Calculated properties

Crystal & Symmetry & Method & Calculated E$_{g}$ [eV] \\
\hline
CoCl$_{3}$ & R$\bar{3}$ & r2SCAN & 1.67 \\